Calculated properties

1. amorphous-phase InGaZnO$_4$, O atom (bonded to 2 In and 2 Ga; 2.79 Å from the defect) at an O vacancy holding one H (charge -1; as H on metal; the missing O was bonded to 1 In, 1 Ga and 1 Zn; nearest metals Ga at 1.8 Å, Zn at 2.1 Å, In at 2.6 Å, Zn at 2.7 Å and Zn at 3.3 Å): LAK on r²SCAN geometries (remark: such values missed their lab check; a learned potential made the glass; it may ionize in a larger cell; metals trap two of the electrons, and in HSE06 such forms are almost never as stable as charge +1; includes a lasting rearrangement of the glass) quadrupole coupling C_Q of ¹⁷O 1.76 MHz
2. amorphous In-Ga-Zn oxide (In:Ga:Zn = 3:1:2), O atom (bonded to 4 In; 3.46 Å from the defect) at an O vacancy (charge +2; the missing O was bonded to 3 In; nearest metals In at 2.1 Å, In at 2.2 Å, In at 2.6 Å, In at 2.7 Å and Zn at 3.6 Å): r2SCAN (remark: such values missed their lab check; a learned potential made the glass) quadrupole coupling C_Q of ¹⁷O 4.05 MHz, field-gradient asymmetry η 0.43
3. amorphous phase of In-Ga-Zn-O with 2:1:1 cation stoichiometry, O atom (bonded to 1 In, 2 Ga and 1 Zn; 3.00 Å from the defect) at an O vacancy (charge 0; the missing O was bonded to 3 In and 1 Zn; nearest metals In at 1.8 Å, In at 2.0 Å, Zn at 2.1 Å, In at 2.6 Å and Ga at 3.3 Å): r2SCAN (remark: such values missed their lab check; a learned potential made the glass) quadrupole coupling C_Q of ¹⁷O 1.89 MHz, field-gradient asymmetry η 0.81
4. amorphous In-Ga-Zn oxide (In:Ga:Zn = 4:1:1), O atom (bonded to 2 In and 2 Ga; 2.62 Å from the defect) at an O vacancy holding one H (charge -1; as H on metal; the missing O was bonded to 2 In and 2 Ga; nearest metals Ga at 1.8 Å, Ga at 2.2 Å, In at 2.3 Å, In at 2.3 Å and Ga at 3.4 Å): LAK on r²SCAN geometries (remark: such values missed their lab check; a learned potential made the glass; the structure isn't a minimum in HSE06; it may ionize in a larger cell; metals trap two of the electrons, and in HSE06 such forms are almost never as stable as charge +1) quadrupole coupling C_Q of ¹⁷O 2.68 MHz
5. amorphous phase of In-Ga-Zn-O with 3:1:1 cation stoichiometry, O atom (bonded to 3 In and 1 Ga; 2.98 Å from the defect) at an O vacancy holding one H (charge -1; as H on metal; the missing O was bonded to 2 In and 1 Ga; nearest metals Ga at 1.9 Å, In at 2.2 Å, In at 2.5 Å, In at 3.5 Å and In at 3.7 Å): LAK on r²SCAN geometries (remark: such values missed their lab check; a learned potential made the glass; it may ionize in a larger cell; metals trap two of the electrons, and in HSE06 such forms are almost never as stable as charge +1) quadrupole coupling C_Q of ¹⁷O -2.87 MHz
6. amorphous phase of In-Ga-Zn-O with 2:2:1 cation stoichiometry, O atom (bonded to 1 In, 1 Ga and 2 Zn; to 1 Ga and 2 Zn without the defect; 3.37 Å from the defect) at interstitial H (charge -1; as a hydroxyl; nearest metals Zn at 2.3 Å, Ga at 2.4 Å, Ga at 2.4 Å, In at 2.8 Å and In at 2.9 Å): r2SCAN (remark: such values missed their lab check; a learned potential made the glass; it may ionize in a larger cell; metals trap two of the electrons, and in HSE06 such forms are almost never as stable as charge +1) quadrupole coupling C_Q of ¹⁷O 2.72 MHz, field-gradient asymmetry η 0.82
7. amorphous In-Ga-Zn oxide (In:Ga:Zn = 10:1:1), O atom (bonded to 3 In; 3.55 Å from the defect) at interstitial H (charge -1; as H on metal; nearest metals In at 2.0 Å, In at 2.0 Å, In at 2.5 Å, In at 3.0 Å and Zn at 3.1 Å): LAK on r²SCAN geometries (remark: such values missed their lab check; a learned potential made the glass; usually not the lowest form at this charge) quadrupole coupling C_Q of ¹⁷O 3.76 MHz
8. amorphous phase of In-Ga-Zn-O with 2:3:1 cation stoichiometry, O atom (bonded to 2 In, 1 Ga and 1 Zn; 3.43 Å from the defect) at an O vacancy holding one H (charge -1; as H on metal; the missing O was bonded to 2 In and 1 Ga; nearest metals Ga at 1.8 Å, In at 2.2 Å, In at 2.2 Å, Ga at 3.4 Å and In at 3.5 Å): r2SCAN (remark: such values missed their lab check; a learned potential made the glass; it may ionize in a larger cell; metals trap two of the electrons, and in HSE06 such forms are almost never as stable as charge +1; includes a lasting rearrangement of the glass) quadrupole coupling C_Q of ¹⁷O 2.63 MHz, field-gradient asymmetry η 0.87
9. amorphous In-Ga oxide (In:Ga = 1:1), O atom (bonded to 3 In and 1 Ga; 3.68 Å from the defect) at an O vacancy (charge 0; the missing O was bonded to 3 Ga; nearest metals Ga at 1.5 Å, Ga at 1.7 Å, Ga at 2.5 Å, In at 3.0 Å and Ga at 3.3 Å): LAK on r²SCAN geometries (remark: such values missed their lab check; a learned potential made the glass) quadrupole coupling C_Q of ¹⁷O -1.82 MHz
10. indium zinc oxide (amorphous, 2 In per 1 Zn), O atom (bonded to 2 In and 2 Zn; 2.99 Å from the defect) at interstitial H (charge -1; as a hydroxyl; nearest metals In at 2.6 Å, Zn at 2.7 Å, In at 2.7 Å, In at 2.7 Å and Zn at 2.8 Å): r2SCAN (remark: such values missed their lab check; a learned potential made the glass; it may ionize in a larger cell; metals trap two of the electrons, and in HSE06 such forms are almost never as stable as charge +1) quadrupole coupling C_Q of ¹⁷O -1.99 MHz, field-gradient asymmetry η 0.61
11. amorphous In-Ga-Zn oxide (In:Ga:Zn = 3:2:1), O atom (bonded to 3 In; 3.78 Å from the defect) at an O vacancy (charge +2; the missing O was bonded to 2 In and 1 Ga; nearest metals In at 2.0 Å, In at 2.4 Å, Ga at 2.6 Å, Ga at 3.0 Å and Ga at 3.4 Å): HSE06 on r²SCAN geometries (remark: such values missed their lab check; a learned potential made the glass) quadrupole coupling C_Q of ¹⁷O 5.16 MHz
12. amorphous-phase Ga$_2$O$_3$, O atom (bonded to 3 Ga; 2.58 Å from the defect) at interstitial H (charge -1; as H on metal; nearest metals Ga at 1.7 Å, Ga at 1.8 Å, Ga at 2.6 Å, Ga at 3.2 Å and Ga at 3.4 Å): LAK on r²SCAN geometries (remark: such values missed their lab check; a learned potential made the glass; usually not the lowest form at this charge) quadrupole coupling C_Q of ¹⁷O 5.26 MHz
13. amorphous phase of In-Ga-Zn-O with 5:1:3 cation stoichiometry, O atom (bonded to 3 In and 1 Zn; 3.62 Å from the defect) at interstitial H (charge +1; as a hydroxyl; nearest metals Zn at 2.4 Å, In at 2.7 Å, In at 2.9 Å, In at 2.9 Å and In at 2.9 Å): r2SCAN (remark: such values missed their lab check; a learned potential made the glass; includes a lasting rearrangement of the glass) quadrupole coupling C_Q of ¹⁷O 2.81 MHz, field-gradient asymmetry η 0.63
14. amorphous phase of In-Ga-Zn-O with 4:2:3 cation stoichiometry, O atom (bonded to 3 In and 1 Zn; 3.47 Å from the defect) at interstitial H (charge -1; as a hydroxyl; nearest metals In at 2.6 Å, In at 2.8 Å, Zn at 2.8 Å, In at 2.9 Å and Zn at 3.0 Å): r2SCAN (remark: such values missed their lab check; a learned potential made the glass; it may ionize in a larger cell; metals trap two of the electrons, and in HSE06 such forms are almost never as stable as charge +1) quadrupole coupling C_Q of ¹⁷O 2.69 MHz, field-gradient asymmetry η 0.25
15. amorphous phase of In-Ga-Zn-O with 1:3:6 cation stoichiometry, O atom (bonded to 2 In, 1 Ga and 1 Zn; 3.37 Å from the defect) at an O vacancy holding two H (charge 0; as two H on metals; the missing O was bonded to 1 In, 1 Ga and 1 Zn; nearest metals Ga at 2.2 Å, Zn at 2.2 Å, In at 2.3 Å, Zn at 3.3 Å and Zn at 3.5 Å): LAK on r²SCAN geometries (remark: such values missed their lab check; a learned potential made the glass) quadrupole coupling C_Q of ¹⁷O 4.63 MHz
16. indium gallium oxide (amorphous, 1 In per 2 Ga), O atom (bonded to 2 In and 1 Ga at 1.82 to 2.15 Å) (the lower in coupling of 2 such), undefected host, quenched structure no. 2: r2SCAN (remark: such values missed their lab check; a learned potential made the glass) quadrupole coupling C_Q of ¹⁷O 4.06 MHz, field-gradient asymmetry η 0.71
17. indium zinc oxide (amorphous, 1 In per 2 Zn), O atom (bonded to 1 In and 3 Zn at 1.99 to 2.20 Å) (the higher in coupling of 2 such), undefected host, quenched structure no. 1: HSE06 on r²SCAN geometries (remark: such values missed their lab check; a learned potential made the glass; the sign means little, as η is near 1) quadrupole coupling C_Q of ¹⁷O 2.63 MHz
18. amorphous phase of In-Ga-Zn-O with 1:2:1 cation stoichiometry, O atom (bonded to 1 In, 1 Ga and 2 Zn at 1.93 to 2.11 Å), undefected host, quenched structure no. 2: LAK on r²SCAN geometries (remark: such values missed their lab check; a learned potential made the glass) quadrupole coupling C_Q of ¹⁷O -2.06 MHz
19. amorphous phase of In-Ga-Zn-O with 1:4:1 cation stoichiometry, O atom (bonded to 4 Ga; 2.81 Å from the defect) at an O vacancy holding two H (charge 0; as two H on metals; the missing O was bonded to 3 Ga; nearest metals Ga at 1.8 Å, Ga at 2.0 Å, Ga at 2.4 Å, Ga at 2.8 Å and Zn at 3.2 Å): HSE06 on r²SCAN geometries (remark: such values missed their lab check; a learned potential made the glass) quadrupole coupling C_Q of ¹⁷O 2.61 MHz
20. amorphous In-Ga-Zn oxide (In:Ga:Zn = 1:1:2), O atom (bonded to 1 In and 3 Zn; 3.91 Å from the defect) at interstitial H (charge -1; as H on metal; nearest metals Ga at 1.6 Å, Zn at 2.1 Å, Ga at 2.6 Å, Zn at 2.7 Å and Ga at 3.1 Å): r2SCAN (remark: such values missed their lab check; a learned potential made the glass; usually not the lowest form at this charge) quadrupole coupling C_Q of ¹⁷O 2.25 MHz, field-gradient asymmetry η 0.65
21. gallium zinc oxide (amorphous, 1 Ga per 2 Zn), O atom (of a hydroxyl; neighbours Ga at 1.88 Å (which has 4 O), Zn at 1.99 Å (4 O); H at 0.989 Å; 0.99 Å from the defect) at interstitial H (charge +1; as a hydroxyl; nearest metals Ga at 2.4 Å, Zn at 2.4 Å, Zn at 2.4 Å, Zn at 2.7 Å and Zn at 2.9 Å): r2SCAN (remark: such values missed their lab check; a learned potential made the glass; includes a lasting rearrangement of the glass; the sign means little, as η is near 1) quadrupole coupling C_Q of ¹⁷O 5.56 MHz, field-gradient asymmetry η 0.79
22. gallium zinc oxide (amorphous, 1 Ga per 5 Zn), O atom (bonded to 2 Ga and 2 Zn at 1.86 to 2.06 Å), undefected host, quenched structure no. 2: r²SCAN with semicore states (remark: such values missed their lab check; a learned potential made the glass) quadrupole coupling C_Q of ¹⁷O -2.08 MHz
23. indium gallium oxide (amorphous, 2 In per 1 Ga), O atom (bonded to 4 In at 2.07 to 2.18 Å), undefected host, quenched structure no. 1: LAK on r²SCAN geometries (remark: such values missed their lab check; a learned potential made the glass) quadrupole coupling C_Q of ¹⁷O -2.40 MHz
24. indium gallium oxide (amorphous, 3 In per 1 Ga), O atom (bonded to 1 In and 2 Ga at 1.86 to 2.14 Å), undefected host, quenched structure no. 1: HSE06 on r²SCAN geometries (remark: such values missed their lab check; a learned potential made the glass) quadrupole coupling C_Q of ¹⁷O 4.72 MHz